[HSE06 (partly with r²SCAN force constants) + T-matrix and Boltzmann transport] IGZO (ZnInGaO₄) [R3m], Fe(In), ordered approximant, +1 charged defect, 4 unpaired e⁻, excl. free-carrier scattering, directional avg. (remark: the same calculation in r2SCAN missed its lab check on dopants that give free carriers; the defect's scattering is probably a little low; leaves out scattering by the defect's spin or reorientation; the change in the bonds probably reaches beyond the atoms calculated; the real, disordered material conducts heat much less well): defect density required to reduce the lattice thermal conductivity by 10% at 300 K = 5.9e+19 per cm³